{"formula": "low-density amorphous InGaZnO4 (4.75 g/cm³)", "case": "O atom (bonded to 1 In and 2 Ga; 2.72 Å from the defect) at an O vacancy holding one H (charge -1; as H on metal; the missing O was bonded to 2 Ga and 1 Zn; nearest metals Zn at 1.7 Å, Ga at 1.7 Å, Ga at 2.9 Å, Ga at 3.5 Å and In at 3.8 Å)", "xc": "LAK on r²SCAN geometries", "remark": "such values missed their lab check; a learned potential made the glass; metals trap two of the electrons, and in HSE06 such forms are almost never as stable as charge +1", "quadrupole coupling C_Q of ¹⁷O [MHz]": 4.60}
{"formula": "amorphous MoO3 with 4.1 OH per nm² (a model of molybdenum's native oxide), carrying the product of Mo(CO)6 → Mo(CO)5* + CO", "case": "reaction Mo(CO)5* + H2 → Mo(CO)4(H2)* + CO, in-plane cell area 1.46 nm², pressure of the gas 10 Pa", "xc": "transition-state theory on r²SCAN+rVV10", "remark": "not checked against measurements; from a constrained structure, not a true saddle; one patch of a glass that a learned potential made; the precursor's own reaction is doubtful; with estimated vibrations", "log10 of the prefactor of the reaction from the adsorbed state in s⁻¹ (250 °C)": 12.3, "log10 of the rate constant of the reaction from the adsorbed state in s⁻¹ (250 °C)": -1.6}
{"formula": "isolated B⁰–Cu⁰ atom pair", "case": "lowest-energy spin-unrestricted solution found", "xc": "scalar-relativistic MP2", "remark": "unlike r2SCAN's", "net number of unpaired spins (1.2 Å apart)": 0.00, "net number of unpaired spins (1.3 Å apart)": 0.00, "net number of unpaired spins (1.4 Å apart)": 0.00}
{"formula": "Si(100)-(2×1), with one H on each dimer atom", "case": "ordered monolayer of the alkene C13H26 (Si-H* + R-CH=CH2 → Si-CH2CH2R*, R = undecyl), 3.38 molecules per nm², 2 per cell", "xc": "optB88-vdW on rev-vdW-DF2 geometries", "remark": "this kind of calculation missed its lab check; such changes were mostly too negative", "change in work function on coating (the step in the vacuum level, with no band bending) [eV]": -0.62}
{"formula": "amorphous In-Zn-O with In:Zn = 1:3", "case": "Zn atom (bonded to 4 O at 1.97 to 2.00 Å) (the lower in coupling of 2 such), pristine, quenched model 1", "xc": "LAK on r²SCAN geometries", "remark": "such values missed their lab check; a learned potential made the glass; the sign means little, as η is near 1", "quadrupole coupling C_Q of ⁶⁷Zn [MHz]": -15.2}
{"formula": "Hf0.5Zr0.5O2 (polar orthorhombic Pca2₁) doped with Fe on 6.25% of the cation sublattice and charge-balanced by vacancies on 1.56% of O sites", "case": "cell relaxed to zero stress, single Hf15Zr15Fe2O63 SQS, all units switched together through Pbcm, oxygen penetrating the cation planes", "xc": "r²SCAN+rVV10", "mean travel of the anions relative to the cations [Å]": 0.714, "effective charge of an anion over its travel [e]": -2.02}
{"formula": "polar Pca2₁ phase of ZrO2 with 6.25 cat.% La and F on 3.12% of anion sites", "case": "unstressed, disorder represented by a single Zr30La2O62F2 quasirandom cell", "xc": "r²SCAN+rVV10", "mean Born effective charge of La [e]": 4.36, "mean Born effective charge of Zr [e]": 5.35, "mean Born effective charge of O [e]": -2.68, "mean Born effective charge of F [e]": -1.60}
{"formula": "TiN(100) (bare) versus OH-terminated a-SiO2 at 4.1 per nm²", "case": "initial uptake of tricarbonyl(trimethylenemethane)ruthenium after the inhibitor butanal (100 Pa; a layer with a one-molecule gap in each cell wherever it stays), P_prec = 10 Pa", "xc": "transition-state theory on rev-vdW-DF2//r²SCAN+rVV10 (no better than guessing on published processes)", "remark": "this method missed its lab check on sticking probabilities; first steps on ideal surfaces, not a film's selectivity; one patch of a glass that a learned potential made; the reference surface relaxed to a lower form; the slab has a lower form; this approach missed its lab check on selectivity; uptake on TiN(100) is rough", "log10 of the uptake rate on TiN(100) over that on SiO2 (150 °C)": -23.1}